* amorphous In2O3, reaction In-O + HBr → In-Br + H-O of one molecule with one In-O bond, at one 2.19 Å bond picked as typical, with the attacked In bonded to 6 O, and the leaving O to 4 In at angles of 97°, 98° and 99° to the bond, in the product: r²SCAN+rVV10 (remark: a learned potential made the glass; other bonds change too; the molecule falls apart with no barrier) In(attacked)–O(leaving) distance 3.83 Å, d(In–Br) between the attacked atom and the Br from the molecule 2.88 Å, Br(molecule)–H(transferred) distance 4.47 Å, O···H distance (leaving atom to transferred atom) 1.00 Å